Simulation summary

1. initially unpassivated, dimerized silicon (100) in the buckled p(2×2) structure, after adsorbing 3.4 sulfur atoms per nm², removal of one surface atom as SiS(g), 1.18 nm^2 surface supercell: HSE06//r2SCAN+rVV10 (remark: not checked against measurements; a rebuilt layer, which a real surface needn't reach; an upper bound) removal energy of the most easily removed site found, with surface species providing any ligands 3.93 eV
2. PtF$_6$(g) + 3 CH$_3$CH$_2$OH(g) → Pt(s) + 3 CH$_3$CHO(g) + 6 HF(g): CCSD(T) with measured sublimation enthalpies heat of reaction at 298 K (ΔH) -9.31 eV
3. clean (0001) surface of β-Si$_3$N$_4$, surface Si atom (bonded to 3 N, and to C of the adsorbate; 0.3 Å below the adsorbate-free surface's top heavy atom) beside intact adsorbed hexafluoroacetylacetone (enol), surface coverage 0.67 nm⁻²: r2SCAN on r2SCAN+rVV10 geometries (remark: the surface is metastable, as it has a lower form; at best metastable, as a reacted form is lower) ground-state partial charge on Si from Bader analysis 2.98 e, final-state partial charge on Si from Bader analysis, including the charge of the core hole 2.67 e
4. a-Ga$_2$O$_3$, O atom (bonded to 3 Ga; 2.91 Å from the defect) at an O vacancy (charge +2; the missing O was bonded to 3 Ga; nearest metals Ga at 2.1 Å, Ga at 2.1 Å, Ga at 2.2 Å, Ga at 3.1 Å and Ga at 3.1 Å): HSE06 on r2SCAN geometries (remark: such values missed their lab check; a learned potential made the glass) C_Q (e²qQ/h) of ¹⁷O 5.58 MHz
5. ZrSSe-on-ZrSe$_2$ bilayer, with the ZrSSe layer ordered Se-Zr-S upward, going from AbC AbC to AbC BcA stacking by sliding, stacking sequence read from the bottom up, capital letters denote anions, lattice-matched by strain: optB86b-vdW (remark: not checked against measurements) lattice constant 3.735 Å, change in the electrostatic potential rise from the vacuum below to the vacuum above -1.8 mV, switchable out-of-plane polarization P_2D (half the absolute change in dipole per area) 0.008 pC/m
6. WS$_2$ monolayer, etch step O3(g) → O (on 1 S) + O2 (near the surface, with no covalent bond to it) (O3 breaking its O-O bond), 1.39 nm^2 surface supercell: r2SCAN+rVV10 (remark: not checked against measurements; its electronic state is in doubt) reaction energy relative to the separated reactants -2.34 eV
7. non-polar orthorhombic (Pbcn) HfO2 with La on 6.25% of the cation sites and V on 6.25% of the cation sites, stress-free, one quasi-random Hf28La2V2O64 cell: r²SCAN (remark: not checked against measurements) min(a$_{pc}$, b$_{pc}$, c$_{pc}$) 4.942 Å, intermediate pseudocubic lattice parameter 5.215 Å, long-axis lattice parameter of the pseudocubic cell 5.738 Å
8. CHCCHC* + CH* formation from CHCHCCHC* on the (210) plane of HfSi with a terminating Si layer (unit cell edges b < c < a): rev-vdW-DF2 (remark: this method missed its lab check) forward barrier E$_a$,fwd, referenced to the adsorbed reactant 1.62 eV
9. CH2CH2I adsorbed on Ru(0001) precovered with 4.9 I per nm², 1.02 nm² cell: rev-vdW-DF2 (remark: this method missed its lab check on clean surfaces; an adsorbed state may be short-lived) E$_f$ [CH$_4$(g)/HI(g)/H$_2$(g) reference] 1.36 eV
10. hydroxylated monoclinic HfO$_2$($\bar{1}$11) surface (2.3 terminal OH/nm², 2.3 bridging OH/nm²), C atom (in C5H13O2Si; bonded to 3 H and O; one of 2 alike) of the adsorbed product of the step O-H* + Si(nPr)(OMe)3 → O-Si(nPr)(OMe)2* + MeOH, surface coverage 0.76 nm⁻²: r2SCAN ΔSCF on r2SCAN+rVV10 geometries (remark: not checked against measurements; the product may have lower forms) core-level C 1s binding-energy shift (relative to C bonded to 3 H and O in gaseous Si(nPr)(OMe)3, a mean over 3 such atoms) -0.88 eV, initial-state part of the C 1s shift (relative to C bonded to 3 H and O in gaseous Si(nPr)(OMe)3, a mean over 3 such atoms) 0.37 eV, final-state (screening) part of the C 1s shift (relative to C bonded to 3 H and O in gaseous Si(nPr)(OMe)3, a mean over 3 such atoms) -1.25 eV
11. decomposition of chemisorbed or physisorbed Hf(NH$_2$)Br$_2$ to surface-bound Hf(NH$_2$)Br and Br on Hf/N-terminated HfN(100): rev-vdW-DF2 breaking Hf-Br bond distance at the TS 3.43 Å, imaginary frequency of the transition state (magnitude, rigid slab) 39 cm⁻¹, Q$_{ads}$^TS (Bader, net) -0.79 e, zero-point energy correction to the forward activation energy -0.01 eV
12. CH$_3$C(CH$_2$)O_ads on tungsten (110): RPBE//rev-vdW-DF2 (remark: the same calculation in rev-vdW-DF2 missed its lab check) E$_f$ [CH$_4$(g)/H$_2$O(g)/H$_2$(g) reference] 2.42 eV
13. 4H-SiC, Al–C complex ($\mathrm{Al_{Si}}$–$\mathrm{C_{Si}}$), 4H polytype, charge -1, on the Si site with 4 C at 1.88 to 1.89 Å, atom: C with 3 Si at 1.84 to 1.85 Å and 1 Al at 1.97 Å, 2.0 Å from the defect: r²SCAN ground-state q$_{Bader}$(C) -2.79 e, shift in the QTAIM atomic charge of C from its value in the defect-free crystal -0.06 e
14. a Si vacancy with added 4 H near the interface of SiO2 on the polar faces of 4H-SiC, 0.7 Å into the 4H-SiC from interface 1, the Si face, (0001), of 4H-SiC against SiO2: HSE (remark: one site in one model; the defect moves or rebonds away from this site; includes a wider rearrangement of the stack; its depth differs with its charge; not checked against measurements) E$_b$ relative to 4 free H atoms (positive if bound), at fixed charge q = +1 9.95 eV
15. MgZnO$_2$ (Pmc2₁) containing 6.6×10²⁰ cm⁻³ Ga dopants on Mg sites (Ga occupancy of 3.12% of the Mg sites), ordered alloy, neutral dopants in a periodic supercell, undoped r2SCAN lattice parameters, without SOC: TASK on r2SCAN geometries (remark: the same calculation in HSE06 missed its lab check) theoretical bandgap shift upon doping, measured between the host-like band edges -0.136 eV
16. α-cristobalite SiO$_2$(101) surface with 4.9 single silanol groups/nm², reaction Ga-O-H* + TiCl4 → Ga-O-TiCl3* + HCl (next cycle's ligand exchange; following O-H* + GaMe3 → O-GaMe2* + CH4 and then O-GaMe2* + H2O → O-GaMe(OH)* + CH4 and then O-GaMe(OH)* + H2O → O-Ga(OH)2* + CH4; the grafted Ga is bonded to one O and one OH of the surface), slab area 1.63 nm² per cell: HSE06-D3(BJ)//r2SCAN+rVV10 (remark: r2SCAN+rVV10 missed its lab check on barriers; the starting surface has a lower form) E(TS) − E(adsorbed reactants) 0.77 eV, relative energy of the TS (separated reactants = 0) -0.41 eV, reverse barrier from the adsorbed products 0.41 eV, effective barrier with desorption included (largest climb from any state to a later one along the reaction path) 0.77 eV
17. hydroxylated α-Al$_2$O$_3$(0001) slab bearing 15.3 bridging OH per square nanometer of surface, band of the C-C stretch of CH bonded to two C (mixed with the bend of CH bonded to two C; the 2nd highest in wavenumber of 3 such; one mode per cell) at the reacting site after the step O-H* + SiPh(OMe)3 → O-SiPh(OMe)2* + MeOH, supercell cross-section 1.4 nm²: GGA-PBEsol (remark: not checked against measurements; the product may have lower forms; rough, from few k-points) infrared band strength per cell, summed over the two in-plane axes 0.7 km/mol
18. the reaction HCOOH* → CHOH* + O* on Mo(110) precovered with 10.7 CO per nm², 1.12 nm² cell: optB88-vdW//rev-vdW-DF2 (remark: not checked against measurements) ΔE of reaction with adsorbates at infinite separation -0.42 eV
19. amorphous GaZnO_x (Ga/Zn = 5/1), O atom (bonded to 2 Ga and 1 Zn; 2.99 Å from the defect) at an O vacancy holding one H (charge +1; as H on metal; the missing O was bonded to 3 Ga; nearest metals Ga at 1.8 Å, Ga at 2.1 Å, Ga at 2.9 Å, Ga at 3.1 Å and Ga at 3.7 Å): r²SCAN (remark: such values missed their lab check; a learned potential made the glass; includes a lasting rearrangement of the glass) C_Q (e²qQ/h) of ¹⁷O 4.72 MHz, η$_Q$ 0.57
20. WO$_2$* → WO* + O* on Si-terminated tetragonal WSi$_2$(112) with 12.1 O/nm² preadsorbed, cell cross-section 1.24 nm^2: harmonic transition-state theory on optB88-vdW//rev-vdW-DF2 (remark: the same calculation in rev-vdW-DF2 missed its lab check on clean surfaces' barriers; the surface itself rearranges; the layer rearranges into a higher form than its reference, and a lower one may exist; may include a further rebuilding of the surface; any barrier to entering the layer is left out; no saddle, and the path may rise further) log10 of the probability of reaction per impinging gas molecule at 300 °C, provided the layer does not block it 0.0
21. rearranged hydroxylated hexagonal La$_2$O$_3$(0001) surface with OH groups, after substitution of Br for 10.0 OH per nm², removal of one surface atom as LaBr3(g), 1.20 nm^2 surface supercell: rev-vdW-DF2//r2SCAN+rVV10 (remark: not checked against measurements; a rebuilt layer, which a real surface needn't reach; an upper bound) removal energy of the most easily removed site found, with surface species providing any ligands 5.65 eV
22. pristine AlN (10$\bar{1}$0) facet, C atom (in C4H10AlO; bonded to 3 H and Al) of reacted AlMe2(OiPr) (split into C4H10AlO (on Al and N) and CH3 (on Al)), surface coverage 0.59 nm⁻²: r2SCAN+rVV10 (remark: other products may be lower) shortest C-H bond distance 1.09 Å, longest C-H bond distance 1.10 Å, C-Al bond distance 1.94 Å, vertical distance above the highest heavy atom of the adsorbate-free surface 3.2 Å
23. reaction SiH2Cl2* → SiHCl2* + H* on Si-terminated PtSi(011) (axes b < a < c) precovered with 3.8 CH3 per nm², cell cross-section 1.58 nm^2: optB88-vdW//rev-vdW-DF2 (remark: the same calculation in rev-vdW-DF2 missed its lab check on clean surfaces' barriers) forward barrier E$_a$,fwd, referenced to the adsorbed reactant 0.29 eV, activation barrier for the back reaction starting from separately adsorbed products 1.52 eV, apparent activation energy relative to the gas-phase reactant -0.24 eV, transition-state energy relative to that on the clean surface, both referenced to the gas phase -0.17 eV
24. the reaction TiCpCl3* → TiCpCl2* + Cl* on Si-terminated C54-TiSi2(111) precovered with 17.6 Ti per nm², 1.36 nm² cell: rev-vdW-DF2 (remark: this method missed its lab check on clean surfaces' barriers; it binds differently on the clean surface) transition-state energy relative to that on the clean surface, both referenced to the gas phase -4.28 eV
25. otherwise clean GaAs(001)-β2(2×4), reaction PH2* + H* → PH* + H2(g) (elimination from an adsorbed fragment; the group's H leaves with the other site's H) at a threefold atom at the trench's edge and the dimer atom that it bears (Ga-PH2 and As-H), 2.55 nm² cell: RPBE//r2SCAN+rVV10 (remark: not checked against measurements) overall reaction energy to separated products, best site found 0.45 eV
26. gas-phase SnF$_4$⁺ production via e⁻ + SnF$_4$(PH$_3$) → SnF$_4$⁺ + PH$_3$ + 2e⁻: CCSD(T)//ωB97X-D3(BJ) (remark: not checked against measurements) 0 K thermochemical limit for the reaction 14.87 eV
27. amorphous oxide with a metal composition of In:Ga:Zn = 2:1:3, O atom (bonded to 2 In and 1 Ga; 2.47 Å from the defect) at an O vacancy holding two H (charge 0; as two H on metals; the missing O was bonded to 3 In and 1 Zn; nearest metals In at 2.0 Å, Zn at 2.3 Å, In at 2.5 Å, In at 2.5 Å and Zn at 2.6 Å): HSE06 on r2SCAN geometries (remark: such values missed their lab check; a learned potential made the glass) C_Q (e²qQ/h) of ¹⁷O 4.86 MHz
28. Pt(MeCp)Me3 adsorbed on bare GaN(10-10), molecular adsorption, coverage 1.01 nm⁻²: r2SCAN+rVV10 (remark: partly dissociated, with a bond stretched by over 18%; at best metastable, as a reacted form is lower in r2SCAN+rVV10) shortest bond from adsorbate Pt to surface N 2.39 Å, shortest bond from adsorbate C to surface Ga 2.08 Å, largest change in Pt–C bond distance upon adsorption 1.981 Å, largest change in d(C–C) from the free to the adsorbed molecule 0.051 Å, largest change in C–H bond distance upon adsorption 0.013 Å
29. periclase (MgO), B–Ti complex ($\mathrm{B_{Mg}}$–$\mathrm{Ti_{Mg}}$), charge +2, spin 1/2, about C1 symmetry, nucleus: Ti with 6 O at 1.97 to 2.15 Å, part of the defect and with the most spin: DD-PBE0 on HSE06 geometries (remark: transition-metal guests' couplings missed their lab check; the orbital term is left out, and may be large) axial component of the ⁴⁷Ti hyperfine tensor, (A∥ − a$_{iso}$)/2 17.9 MHz
30. gaseous TiCpBr3, name: tribromo(cyclopentadienyl)titanium: binary-encounter-Bethe (BEB) theory on G0W0 levels//ωB97X-D3(BJ) (remark: not checked against measurements) σ$_{max}$ (total electron-impact ionization) 28.1 Å², electron energy at the ionization cross section maximum 66 eV
31. a bilayer of MoSiGeN4 (N-Ge-N-Mo-N-Si-N from the bottom) on MoSiGeN4 (N-Si-N-Mo-N-Ge-N from the bottom) in AbBcBbA AbBcBbA stacking, sites lettered from the bottom, anions in capitals: HSE06-D3(BJ) on r2SCAN+rVV10 geometries (remark: not checked against measurements; sensitive to the layer spacing, which this method didn't relax) energy vs. the AbBcBbA BcCaCcB stacking 93.96 meV per unit cell
32. adsorbate-free TiN(100), ordered monolayer of the alkyne C12H5F17 (R-C≡CH → RCC* + ½ H2, R = 1H,1H,2H,2H-perfluorodecyl), grafting density 2.8 molecules/nm², 1 per simulation cell: rev-vdW-DF2 (remark: this kind of calculation missed its lab check; such tilts were far too large) polar angle of the tail axis measured from the substrate normal 46 degrees